compound  symmetry  case  functional  Abbe number
natisite-type Li2TiSiO5  -  gap: HSE06, wavelength: 589, thickness: 500  an independent-particle absorption spectrum (r²SCAN, shifted to HSE06's gap)  43.7
orthorhombic Na2MgF4  Pbam  gap: HSE06, wavelength: 589, thickness: 500  an independent-particle absorption spectrum (r²SCAN, shifted to HSE06's gap)  115.8